First-principles data

Formula; Space group; Case; Theory; Remark; Result
Hf₃Ti₂In; No. 65; -; r²SCAN; -; computed energy band gap 0.0 eV
HfTa₂SnSe₈; No. 10; -; MS1; doubtful: it includes the strain energy of another functional's geometry; ΔEf -0.8 eV/atom
CoNiInSb; No. 4; -; HSE12s+SOC; -; computed energy band gap 0.0 eV
Ge3Si2; I41/amd; -; r²SCAN; -; volume 22 Å³/atom
Mg4Zn2Cd2TeSSe6; Cm; -; MS1; doubtful: it includes the strain energy of another functional's geometry; ΔEf -1.0 eV/atom
alpha-Cu₃V₂O₈; -; -; LDA; -; maximum site-projected spin moment 0.590 Bohr magnetons
Ruddlesden-Popper K₃Zn₂F₇; -; Sr substituting for K (12-fold site), site fraction 1/6; r²SCAN; -; "lattice constant a 4.112 Å; c 21.25 Å; ⟨d⟩ from the doped site to its 12 NNs 2.798 Å; relative change in mean atomic volume 3.626 %"
GaTaO₄(110) surface; No. 30; 8.5 Å thick film; PBEsol; -; surface energy 1.4 J m⁻²
La2Au4Ga3Sb; P-4m2; -; PBEsol; -; DOS near EF (about ±0.4 eV) 0.490 states/eV per atom
La2ZrRh4Sb3; P-4m2; neutral Sb vacancy (4-fold site), 30-atom cell; HISS; -; DOS near EF (about ±0.4 eV) 0.488 states/eV per atom
MgRu6As4; P-6m2; neutral Mg-on-As antisite (6-fold site), 33-atom cell; HSE06; -; DOS near EF (about ±0.4 eV) 0.457 states/eV per atom
Ca9Sn3O2; P-3m1; In substituting for Sn (site 2 of 2), 1 in 6; PBEsol; doubtful: the moment doesn't fit the electron count, so bands are partly filled on this k-mesh; "net μ_spin per cell 0.750 Bohr magnetons; maximum site-projected spin moment 0.071 Bohr magnetons"